With PET-OMat-S (machine-learned potential), we obtain for tetragonal Pt2Pd3Cu (P4/mmm) (+0.8% [100] uniaxial strain) an E_strain of 0.438 meV/atom and a tension-positive uniaxial stress of 1.159 GPa. Calculations on hexagonal V4C2SnPb (P-6m2) with LDA (remark: doubtful: it includes the strain energy of another functional's geometry) yield a formation enthalpy of -0.3 eV atom⁻¹.